DFT results

compound	symmetry	functional	result
tetragonal InZnPt₂	I4/mmm, no. 139	r²SCAN	Pt 5d partial density of states at the Fermi level per eV per Pt atom 0.17; Zn 3d partial density of states at the Fermi level per eV per Zn atom 0.006; In 5s partial density of states at the Fermi level per eV per In atom 0.050; In 5p partial density of states at the Fermi level per eV per In atom 0.29
orthorhombic PdCoGe₂	Pmc2₁, no. 26	r²SCAN	Co 3d partial density of states at the Fermi level per eV per Co atom 0.26; Pd 4d partial density of states at the Fermi level per eV per Pd atom 0.065; Ge 4s partial density of states at the Fermi level per eV per Ge atom 0.018; Ge 4p partial density of states at the Fermi level per eV per Ge atom 0.10
hexagonal OsHfSi	P6̄2m, no. 189	r²SCAN	Hf 5d partial density of states at the Fermi level per eV per Hf atom 0.43; Os 5d partial density of states at the Fermi level per eV per Os atom 0.47; Si 3p partial density of states at the Fermi level per eV per Si atom 0.17
Ca7Al3N2	Cmmm	r²SCAN	Ca 3d partial density of states at the Fermi level per eV per Ca atom 0.31; Al 3p partial density of states at the Fermi level per eV per Al atom 0.91; N 2p partial density of states at the Fermi level per eV per N atom 0.092
orthorhombic Zn₂AgMgCa	Imm2, no. 44	r²SCAN	Ca 3d partial density of states at the Fermi level per eV per Ca atom 0.75; Ag 4d partial density of states at the Fermi level per eV per Ag atom 0.034; Zn 3d partial density of states at the Fermi level per eV per Zn atom 0.006
ZrNi2ZnAl4	I4/mmm	r²SCAN	Zr 4d partial density of states at the Fermi level per eV per Zr atom 1.03; Ni 3d partial density of states at the Fermi level per eV per Ni atom 0.50; Zn 3d partial density of states at the Fermi level per eV per Zn atom 0.018; Al 3p partial density of states at the Fermi level per eV per Al atom 0.20
La5Te7	C2/m	r2SCAN+rVV10	La 5d partial density of states at the Fermi level per eV per La atom 0.32; La 4f partial density of states at the Fermi level per eV per La atom 0.055; Te 5s partial density of states at the Fermi level per eV per Te atom 0.001; Te 5p partial density of states at the Fermi level per eV per Te atom 0.020
tetragonal Zn₂PtBaGe	I4mm, no. 107	r²SCAN	Ba 5d partial density of states at the Fermi level per eV per Ba atom 0.55; Pt 5d partial density of states at the Fermi level per eV per Pt atom 0.19; Zn 3d partial density of states at the Fermi level per eV per Zn atom 0.008; Ge 4s partial density of states at the Fermi level per eV per Ge atom 0.032; Ge 4p partial density of states at the Fermi level per eV per Ge atom 0.50
YPdIn2	Cmcm	r²SCAN	Y 4d partial density of states at the Fermi level per eV per Y atom 0.74; Pd 4d partial density of states at the Fermi level per eV per Pd atom 0.12; In 5s partial density of states at the Fermi level per eV per In atom 0.030; In 5p partial density of states at the Fermi level per eV per In atom 0.28
hexagonal Ga₂Mn₃Tm₃Si	P6̄2m, no. 189	r²SCAN	Tm 5d partial density of states at the Fermi level per eV per Tm atom 0.49; Mn 3d partial density of states at the Fermi level per eV per Mn atom 0.47; Ga 4s partial density of states at the Fermi level per eV per Ga atom 0.009; Ga 4p partial density of states at the Fermi level per eV per Ga atom 0.25; Si 3p partial density of states at the Fermi level per eV per Si atom 0.16
monoclinic Ta₄CaO₈	Cm, no. 8	r²SCAN	Ca 3d partial density of states at the Fermi level per eV per Ca atom 0.043; Ta 5d partial density of states at the Fermi level per eV per Ta atom 0.27; O 2p partial density of states at the Fermi level per eV per O atom 0.032
cubic Ta₈CN₇	Fm3̄m, no. 225	r²SCAN	Ta 5d partial density of states at the Fermi level per eV per Ta atom 0.62; C 2p partial density of states at the Fermi level per eV per C atom 0.15; N 2p partial density of states at the Fermi level per eV per N atom 0.13
orthorhombic In₂PtPd₅	Pbam, no. 55	r²SCAN	Pd 4d partial density of states at the Fermi level per eV per Pd atom 0.73; Pt 5d partial density of states at the Fermi level per eV per Pt atom 1.02; In 5s partial density of states at the Fermi level per eV per In atom 0.19; In 5p partial density of states at the Fermi level per eV per In atom 0.15
monoclinic ordered AuIn₀.₇₅Ga₀.₂₅	P2/c, no. 13	r²SCAN	Au 5d partial density of states at the Fermi level per eV per Au atom 0.069; In 5s partial density of states at the Fermi level per eV per In atom 0.12; In 5p partial density of states at the Fermi level per eV per In atom 0.34; Ga 4s partial density of states at the Fermi level per eV per Ga atom 0.12; Ga 4p partial density of states at the Fermi level per eV per Ga atom 0.32
monoclinic ZnAuSr₂	P2₁/m, no. 11	r²SCAN	Sr 4d partial density of states at the Fermi level per eV per Sr atom 0.71; Au 5d partial density of states at the Fermi level per eV per Au atom 0.046; Zn 3d partial density of states at the Fermi level per eV per Zn atom 0.004
tetragonal Ga₃CuTi₄	P4/mmm, no. 123	r²SCAN	Ti 3d partial density of states at the Fermi level per eV per Ti atom 0.73; Cu 3d partial density of states at the Fermi level per eV per Cu atom 0.11; Ga 4s partial density of states at the Fermi level per eV per Ga atom 0.009; Ga 4p partial density of states at the Fermi level per eV per Ga atom 0.11
tetragonal RhSb₂O₆	P4₂/mnm, no. 136	r²SCAN	Rh 4d partial density of states at the Fermi level per eV per Rh atom 0.54; Sb 5s partial density of states at the Fermi level per eV per Sb atom 0.23; Sb 5p partial density of states at the Fermi level per eV per Sb atom 0.042; O 2p partial density of states at the Fermi level per eV per O atom 0.096
La6CoIr2Pt	R3	r²SCAN	La 5d partial density of states at the Fermi level per eV per La atom 0.65; La 4f partial density of states at the Fermi level per eV per La atom 0.073; Co 3d partial density of states at the Fermi level per eV per Co atom 0.38; Ir 5d partial density of states at the Fermi level per eV per Ir atom 0.15; Pt 5d partial density of states at the Fermi level per eV per Pt atom 0.10
monoclinic RhCoSe₄	P2₁/c, no. 14	r²SCAN	Co 3d partial density of states at the Fermi level per eV per Co atom 0.20; Rh 4d partial density of states at the Fermi level per eV per Rh atom 0.39; Se 4p partial density of states at the Fermi level per eV per Se atom 0.18
orthorhombic AgIr₅Sc₆	Immm, no. 71	r²SCAN	Sc 3d partial density of states at the Fermi level per eV per Sc atom 0.31; Ir 5d partial density of states at the Fermi level per eV per Ir atom 0.21; Ag 4d partial density of states at the Fermi level per eV per Ag atom 0.11
orthorhombic PdCo	Cmmm, no. 65	r²SCAN	Co 3d partial density of states at the Fermi level per eV per Co atom 1.16; Pd 4d partial density of states at the Fermi level per eV per Pd atom 0.44
tetragonal PdCoV₂	P4/mmm, no. 123	r²SCAN	V 3d partial density of states at the Fermi level per eV per V atom 1.15; Co 3d partial density of states at the Fermi level per eV per Co atom 0.45; Pd 4d partial density of states at the Fermi level per eV per Pd atom 0.23
tetragonal AlAu₅Mg₄	P4/mmm, no. 123	r²SCAN	Au 5d partial density of states at the Fermi level per eV per Au atom 0.049; Al 3p partial density of states at the Fermi level per eV per Al atom 0.27
monoclinic SnCe₂Cs₃S₆	C2/m, no. 12	r2SCAN+rVV10	Ce 5d partial density of states at the Fermi level per eV per Ce atom 0.004; Ce 4f partial density of states at the Fermi level per eV per Ce atom 5.37; Sn 5s partial density of states at the Fermi level per eV per Sn atom 0.00; Sn 5p partial density of states at the Fermi level per eV per Sn atom 0.004; S 3p partial density of states at the Fermi level per eV per S atom 0.004